Computed values

Q: What does DFT-r2SCAN give for a complex of a Nb atom occupying a Zr lattice site and an O self-interstitial (Nb_Zr–O_i) in monoclinic ZrO2 (remark: Nb_Zr–O_i(+1) is lower with its parts further apart)?
A: The ε(+1/+2) − Ev is 0.33 eV and the ε(-1/+1) − Ev is 1.34 eV.

Task: estimate the r2SCAN+rVV10 with HSE06 band edges result for a F atom occupying a Se lattice site (F_Se) in monoclinic AgAuTeSe3 (space group P2_1/m) (site multiplicity 2, Wyckoff letter e, coordinates 0.4 0.25 0.35).
Answer: ε(0/+1) − Ev 0.07 eV and donor ionization energy (0/+1) 0.15 eV

Task: estimate the DFT-HSE06 result for a N atom occupying a Se lattice site (N_Se) in chalcopyrite AgGaSe2.
Answer: acceptor ionization energy (-1/0) 0.13 eV and Ec − ε(-1/0) 1.31 eV

Task: estimate the DD-RSH-CAM result for S vacancy in Na2Ba2UO2S4 (space group P-1) (site 2i at 0.32 0.66 0.82) (remark: further charges may be stable).
Answer: ε(+1/+2) − Ev 1.86 eV, Ec − ε(+1/+2) 1.80 eV, ε(0/+1) − Ev 2.99 eV and donor ionization energy (0/+1) 0.67 eV

Task: estimate the DFT-HSE06 result for a N atom occupying an O lattice site (N_O) in majindeite (Mg2Mo3O8) (2a position with (x, y, z) = (0, 0, 0.05)).
Answer: ε(0/+1) − Ev 0.86 eV, donor ionization energy (0/+1) 2.12 eV, acceptor ionization energy (-1/0) 1.45 eV and Ec − ε(-1/0) 1.53 eV

Task: estimate the PBE0 result for a complex of a Ca atom occupying an Al lattice site and a S atom occupying a N lattice site (Ca_Al–S_N) in w-AlN (remark: at or just beyond a band edge in HSE06).
Answer: acceptor ionization energy (-1/0) 6.00 eV and Ec − ε(-1/0) 0.32 eV

Task: estimate the r2SCAN with HSE06 band edges result for an As atom occupying a Si lattice site (As_Si) in barium tetragermanate-type BaSi4O9 (space group P321) (1a position with (x, y, z) = (0, 0, 0)).
Answer: ε(-1/+1) − Ev 3.85 eV and Ec − ε(-1/+1) 2.60 eV

Q: What does DD-RSH-CAM give for interstitial H in Ga2SiSe (space group I-42d)?
A: The ε(-1/+1) − Ev is 1.18 eV and the Ec − ε(-1/+1) is 0.64 eV.